Calculated properties

| Formula | Symmetry | System | Theory | Remark | Result |
|---|---|---|---|---|---|
| Cu3Nb2S8 | #164 | constrained to the Pd3Nb2S8 lattice | HSE06+D3(BJ) | - | largest on-site spin moment 0.385 μ_B |
| RuGaCl6 | #148 | +1.5% biaxial strain parallel to (0001) | PBEsol | - | DOS within ~0.2 eV of E_F 0.546 states/eV per atom; spin polarization near the Fermi level -59.09 %; largest on-site spin moment 0.624 μ_B; E_strain 1.688 meV atom⁻¹; avg. in-plane stress (+ = tension) 0.865 GPa |
| SrRuTeO6 | #149 | -2.25% biaxial strain parallel to (0001) | r2SCAN | - | largest on-site spin moment 1.281 μ_B; E_strain 13.40 meV atom⁻¹; avg. in-plane stress (+ = tension) -6.789 GPa |
| C16H22O8 | #2 | 2 GPa | GAM | - | computed E_g (direct) 2.627 eV |
| ZnGeF6 (zinc fluorogermanate) | #163 | - | PBEsol | doubtful: two programs disagree under PBEsol | m_h* (harmonic average over directions) 4.828 m_0 |
| HfZr3STe7 | #156 | 6 GPa | HSE12 | - | DOS within ~0.4 eV of E_F 0.191 states/eV per atom |
| Li4H16As3PC4O12 | #1 | - | MACE-MPA-0+D3(BJ) (machine-learned potential) | - | average volume per atom 10.8 A^3/atom |
| C14H8Hg2I4S6 | #2 | (001)-plane biaxial strain: +2.25%, cell clamped out of plane | r²SCAN+D3(BJ) | doubtful | m_h* (harmonic average over directions) 2.404 m_0 |
| U2Fe2Ga | #127 | - | PBEsol+SOC | - | DOS within ~0.2 eV of E_F 1.362 states/eV per atom |
| W3S2Se2Te2 | #156 | -2% biaxial strain parallel to (0001) | MACE-MPA-0+D3(BJ) (machine-learned potential) | - | average volume per atom 20.7 A^3/atom |
| MnHfSb2 | #164 | - | SCAN | - | DOS within ~0.2 eV of E_F 0.381 states/eV per atom; average band velocity magnitude at E_F 6.274 10⁵ m/s; spin polarization near the Fermi level -8.30 %; largest on-site spin moment 4.008 μ_B |
| Cd5Hg2Te7 | #160 | - | Stillinger-Weber (force field) | - | lowest optical-branch frequency at the BZ center (negative for an imaginary mode) 19.57 cm-1 |